First-principles data

rSCAN run on Ga3AlP4 in P3m1, +2% uniaxial strain along [0001] finished: calculated minimum vertical band gap = 1.992 eV
rev-vdW-DF2 run on LaAlGe (lanthanum aluminum germanide) in #109 finished: N(E) within ~0.2 eV of EF = 0.191 states/eV per atom
PBE run on ScNbO₄ (scandium orthoniobate) in #115 finished: mean atomic volume = 11 Å3/atom
LDA run on LiAsO2 in P4mm, on the lattice of LiSbO2 finished: calculated minimum vertical band gap = 1.767 eV